DFT results

compound & space group & system & theory & remark & specific surface energy [J/m²] \\
\hline
Sr$_2$(CN$_2$)F$_2$(01$\bar{1}$3) surface & P$\bar{3}$m1 & - & DFT (r2SCAN) & - & 0.55 \\
L12 ScAl$_3$(110) surface & - & - & DFT (r2SCAN) & - & 1.56 \\
Fe13Co2 & C2/m & (11-1) surface & DFT (r2SCAN) & - & 2.68 \\
SrCaP2 & P-62m & (11-22) surface & DFT (r2SCAN) & may be polar & 0.86 \\
HfWO4 & C2/m & (11-1) surface & DFT (r2SCAN) & - & 1.87 \\
Sr$_2$TeF$_2$(001) surface & I4/mmm & - & DFT (r2SCAN) & - & 0.66 \\
Mn$_6$Fe$_7$(10$\bar{1}$4) surface & R$\bar{3}$m & - & DFT (r2SCAN) & - & 2.17 \\
MnFe$_2$Ga$_3$(010) surface & Cmmm & - & DFT (r2SCAN) & - & 1.45 \\
Y3Os & Pnma & (021) surface & DFT (r2SCAN) & - & 1.15 \\
Sc3ZnGa2 & P-3m1 & (0001) surface & DFT (r2SCAN) & - & 1.44 \\
rocksalt CaSe(100) surface & - & - & DFT (r2SCAN) & - & 0.45 \\
Sc$_2$Ge$_2$O$_7$(110) surface & Fd$\bar{3}$m & - & DFT (r2SCAN) & may be polar & 1.71 \\